Calculated properties

Within HSE06 (partly with r2SCAN force constants) + T-matrix and Boltzmann transport, a manganese-on-gallium substitution (Mn_Ga) in wurtzite gallium nitride (neutral, 4 unpaired electrons, 1e20 defects/cm³) (remark: the same calculation in r2SCAN missed its lab check; leaves out scattering by the defect's spin or reorientation; from a small supercell, whose images affect the defect strongly) is found to have a mean phonon-defect scattering rate from the force-constant change alone (1 THz) of 0.71 ns⁻¹, a mean phonon-defect scattering rate from the force-constant change alone (1.5 THz) of 4.3 ns⁻¹, a mean phonon-defect scattering rate from the force-constant change alone (2 THz) of 17 ns⁻¹, a mean phonon-defect scattering rate from the force-constant change alone (3 THz) of 97 ns⁻¹, a mean phonon-defect scattering rate from the force-constant change alone (4 THz) of 68 ns⁻¹ and a mean phonon-defect scattering rate from the force-constant change alone (6 THz) of 35 ns⁻¹. An O atom (bonded to 3 In and 1 Ga; 2.25 Å from the defect) at an O vacancy holding two H (charge +2; as one H on metal and a hydroxyl; the missing O was bonded to 2 Ga and 1 Zn; nearest metals Ga at 2.0 Å, Zn at 2.1 Å, Ga at 2.5 Å, Ga at 3.1 Å and In at 3.4 Å) in amorphous InGaZnO4 was studied in r²SCAN (remark: such values missed their lab check; a learned potential made the glass), where its quadrupole coupling C_Q of ¹⁷O equals 1.23 MHz and its field-gradient asymmetry η equals 0.55. Within ωB97M-V//ωB97X-D3(BJ), the gas-phase DEA reaction BO2 + e⁻ → BO + O⁻ (remark: not checked against measurements) is found to have a thermochemical threshold energy at 0 K of 4.20 eV. the gas-phase reaction Mg(OtBu)2 → Mg(OH)(OtBu) + Me2C=CH2 was studied in transition-state theory on r2SCAN-D4//PBE0-D3(BJ) (remark: not checked against measurements), where its log10 of the high-pressure rate constant in s⁻¹ (200 °C) equals -13.1, its log10 of the high-pressure rate constant in s⁻¹ (300 °C) equals -8.2 and its log10 of the high-pressure rate constant in s⁻¹ (400 °C) equals -4.8. cuprostibite (dicopper antimonide) ((101) top surface, current in that plane and perpendicular to [010], single crystal with fully diffuse surfaces) was studied in r2SCAN + a Boltzmann size-effect model (remark: not checked against measurements; its bulk resistivity comes from a calculation that missed its lab check), where its thin-film resistivity at 295 K (5 nm thick) equals 21.5 μΩ cm, its thin-film resistivity at 295 K (10 nm thick) equals 16.3 μΩ cm and its thin-film resistivity at 295 K (20 nm thick) equals 13.4 μΩ cm. A fluorine-on-selenium substitution (F_Se) in γ-indium monoselenide (on the 3a site with 3 In neighbours at a mean 2.65 Å) was studied in r2SCAN+rVV10, where its Bader charge of the F atom (defect charge +1) equals -0.81 e and its Bader charge of the F atom (defect charge -1) equals -0.82 e. gaseous Co(tBu-dad) (name: (1,4-di-tert-butyl-1,4-diazabutadiene)cobalt) was studied in binary-encounter-Bethe (BEB) theory on Hartree-Fock orbitals with an ωB97M-V threshold (remark: not checked against measurements; its ionization threshold is unsure; Hartree-Fock's electronic state may differ from DFT's; a ground state's spin is unsure), where its peak total electron-impact ionization cross section equals 31.3 Å² and its electron energy at the peak of the ionization cross section equals 78 eV. wurtzite ZnO with Na on 16.7% of the cation sites and Al on 16.7% of the cation sites (stress-free, one quasi-random Zn32Na8Al8O48 cell, lowest unconstrained path found for polarization reversal in 48 formula units) was studied in HSE06 on r2SCAN+rVV10 geometries, where its theoretical band gap (at the transition state) equals 2.26 eV. Within rev-vdW-DF2, the reaction iPr-dad* → CH3CH(CH3)NCHCHNC(CH3)CH3* + H* on Al/Co-terminated CoAl(110) (iPr-dad: 1,4-diisopropyl-1,4-diazabutadiene) (remark: not checked against measurements) is found to have a reaction energy (each species adsorbed separately) of -0.17 eV. outward N diffusion at Ru(0001) (the most weakly bound atom of an adsorbed layer of 10.5 N atoms/nm² (6 per cell), with the others left on the surface, from its most stable site 2.15 to 4.3 Å deep to that up to 2.15 Å deep) was studied in BEEF-vdW on rescaled rev-vdW-DF2 geometries (remark: not checked against measurements), where its overall barrier (without zero-point energy) equals 1.03 eV. the vapor-phase oxidative addition (OA) step Pt(CH2CHCH2)2 + HI → PtH(CH2CHCH2)2I was studied in ωB97M-V//ωB97X-D3(BJ) (remark: this method missed its lab check on activation energies), where its activation enthalpy at 298 K (from separated reactants, singlet path) equals 28.1 kJ/mol. the gas-phase dissociative ionization e⁻ + CoCl2(NHMe2) → CoCl2 + HNMe2⁺ + 2 e⁻ was studied in PBE0-D3(BJ)//ωB97X-D3(BJ) (remark: not checked against measurements), where its thermochemical threshold energy at 0 K equals 9.37 eV.